Simulation summary

Formula; Symmetry; Case; Method; Remark; Result
1T-hafnium disulphide; No. 164; nanosheet, 3-layer stack; LDA; -; calculated min. direct gap 1.755 eV
Sn₃S₅Se; No. 146; nanosheet, 2-layer stack; PBE; doubtful; E_vac − E_VBM 6.6 eV
BaSrF₂I₂(010) surface; No. 11; 6.8 Å thick film; HSE06@PBE; -; E_vac − E_CBM 1.3 eV
Al₅P₂As₃; No. 160; Zn dopant on an Al site (site 2 of 5), sublattice concentration 1/20; PBEsol; -; "lattice parameter a 3.947 Å; lattice constant c 48.72 Å; doped-site bond distance d_avg, averaged over the 4 nearest neighbours 2.418 Å; per-atom volume change ΔV/V0 -0.226 %"